Calculated properties

According to r2SCAN-D4//ωB97X-D3(BJ), gaseous InMe(O2CH) (name: (formato)(methyl)indium) (remark: not checked against measurements) has a vertical ionization energy of 7.84 eV, an adiabatic ionization energy of 6.86 eV, a vertical electron affinity of 1.30 eV, an adiabatic electron affinity of 1.79 eV and an anion vertical detachment energy of 2.19 eV.

According to RPBE, the hcp Ru(0001) / 14.3 O atoms per nm² / CsCl-type RuAl(110) junction (listed from the bottom up, matched at 15:8 surface cells, strained by up to 2%, close-packed rows parallel) (remark: the same calculation in r2SCAN missed its lab check; an idealized interface; a lower structure may exist) has a work of separation (at the weakest cut) of 2.25 J/m².

According to r2SCAN ΔSCF on r2SCAN+rVV10 geometries, an O atom (bonded to C and Sn; accepting an H bond from O; one of 4 alike) of intact adsorbed Sn(OMe)4 on hydroxylated α-Al2O3 (0001) facet with bridge-bonded OH at a surface concentration of 15.3/nm² (coverage 0.73 per nm²) (remark: its lab check passed, but had no case like this) has a core-level O 1s binding energy (from the vacuum level of the adsorbate-free surface, calibrated to one measured line) of 535.70 eV, a core-level O 1s binding-energy shift (relative to the substrate's own line) of 1.46 eV, an initial-state part of the O 1s shift (relative to the substrate's own line) of 1.43 eV and a final-state (screening) part of the O 1s shift (relative to the substrate's own line) of 0.03 eV.

According to RPBE//rev-vdW-DF2, Ni/Si-terminated NiSi(111) with adsorbed PO (remark: the same calculation in rev-vdW-DF2 missed its lab check) has a formation energy (against H2O(g), PH3(g) and H2(g)) of -1.09 eV.

At the r2SCAN level, H on O's site in monoclinic ZrO2 (P21/c) (threefold O site, charge +1) shows an on-site force constant of H (softest direction) of 1.9 eV/Å², an on-site force constant of H (intermediate direction) of 4.4 eV/Å² and an on-site force constant of H (stiffest direction) of 6.6 eV/Å².

According to transition-state theory on optB88-vdW//r2SCAN+rVV10 (no better than guessing on published processes), the initial uptake of tetrakis(dimethylamido)titanium with no inhibitor on pristine Ru(0001) compared with an amorphous Si3N4 surface carrying 4.3 NH2 and 4.3 NH groups per nm² (precursor at 10 Pa) (remark: r2SCAN+rVV10 missed its lab check on sticking probabilities; first steps on ideal surfaces, not a film's selectivity; one patch of a glass that a learned potential made; the slab has a lower form; this approach missed its lab check on selectivity; uptake on Ru(0001) may be too high) has a log10 of the uptake rate on Ru(0001) over that on Si3N4 (150 °C) of 1.1, a log10 of the uptake rate on Ru(0001) over that on Si3N4 (250 °C) of 2.4 and a log10 of the uptake rate on Ru(0001) over that on Si3N4 (350 °C) of 3.3.

At the transition-state theory on ωB97M-V//r2SCAN+rVV10 level, the reaction N-H* + MoO2Cl2 → N-MoO2Cl* + HCl on AlN(0001) with 75% of the surface Al atoms bearing NH2 and 25% bearing NH3 (1.00 nm² cell, gas at 10 Pa) (remark: not checked against measurements; other bonds change too; the adsorbed by-product has given its proton to another atom; the polar slab has an unscreened field) shows a Arrhenius activation energy of desorption of the gaseous product (250 °C) of 0.63 eV and a log10 of the rate constant of desorption of the gaseous product in s⁻¹ (250 °C) of 10.5.

At the r2SCAN+rVV10 on rev-vdW-DF2 geometries level, an ordered monolayer of the amine C8H19N (R-NH2 → RNH2*, R = octyl) on pristine Mo(110) (4.09 molecules per nm², 2 per cell) (remark: this kind of calculation missed its lab check; such changes were mostly too negative) shows a change in work function on coating of -2.55 eV.

At the r2SCAN level, an O atom (bonded to 1 In and 2 Ga; 2.82 Å from the defect) at an O vacancy (charge +2; the missing O was bonded to 1 In and 2 Ga; nearest metals In at 2.1 Å, Ga at 2.3 Å, Ga at 2.5 Å, Ga at 2.6 Å and Ga at 3.5 Å) in amorphous oxide with a metal composition of In:Ga:Zn = 2:3:1 (remark: not checked against measurements; a learned potential made the glass; without the cell's charged background, about 0.2 eV higher per unit of positive charge; with the core hole its sign may differ) shows an initial-state O 1s binding-energy shift (relative to its element's mean in the defect-free film) of -0.02 eV and an initial-state O 1s binding-energy shift (relative to the same atom without the defect) of -0.30 eV.

At the r2SCAN level, boron-doped wurtzite AlN (20.8% of cation sites) (stress-free, one quasi-random Al38B10N48 cell, single domain) (remark: not checked against measurements) shows an elastic constant C11 of 443 GPa, an elastic constant C12 of 147 GPa, an elastic constant C13 of 123 GPa, an elastic constant C33 of 405 GPa and an elastic constant C44 of 136 GPa.

At the rev-vdW-DF2 on r2SCAN+rVV10 geometries level, Na single atom on divacancy-defective freestanding h-BN monolayer (remark: not checked against measurements; leaving the opening costs more) shows a barrier to pass through the sheet from where it lands of 2.09 eV.

At the RPBE + defect scattering theory level, a Si-on-Al substitution (Si_Al) in copper dialuminide (I4/mcm) (remark: not checked against measurements) shows a residual resistivity in the dilute limit (averaged over directions) of 1.50 μΩ cm per at.%.

According to HSE06 on r2SCAN geometries, an In atom (neighbours O at 2.03, 2.05, 2.09, 2.18 and 2.30 Å; nearest metal In at 3.13 Å; 3.71 Å from the defect) at an O vacancy (charge +1; the missing O was bonded to 1 In and 2 Zn; nearest metals Zn at 1.8 Å, In at 2.1 Å, Zn at 2.5 Å, In at 3.5 Å and In at 3.5 Å) in a-In-Zn-O (cation ratio In:Zn = 2:1) (remark: a learned potential made the glass; this form is never the stable one in HSE06) has a net s spin on the atom (in its PAW sphere) of -0.001 electrons, a net p spin on the atom (in its PAW sphere) of -0.001 electrons and a net d spin on the atom (in its PAW sphere) of 0.000 electrons.

At the HSE06 (relaxed in HSE06) level, H_i defect in amorphous Ga-Zn oxide, cation ratio Ga:Zn = 1:1 (162-atom sample no. 1) (remark: a learned potential made the glass; not checked against measurements; the RPA puts such levels lower in energy) shows a transition level below conduction band (+1/-1, between each charge's most stable site, counting only the hydride at -1) of -0.10 eV and a transition level below conduction band (+1/-1, between each charge's most stable site) of -0.10 eV.

At the scalar-relativistic Hartree-Fock level, an isolated pair of neutral Br and In atoms (lowest electronic state found, head-on collision, by centre-of-mass energy) (remark: not checked against measurements) shows a distance of closest approach (at 1000 eV) of 0.668 Å and a distance of closest approach (at 3000 eV) of 0.4721 Å.

According to r2SCAN+rVV10//rev-vdW-DF2, the CuAl(3 1 0) surface (C2/m) (outer planes as cut: Al/Cu/Cu/Al2 at depths of 0.0/0.2/0.5/0.9 Å, axes: 12.1 × 4.1 × 6.9 Å) (remark: not checked against measurements) has a surface energy (at mid-range chemical potentials) of 1.8 J/m2.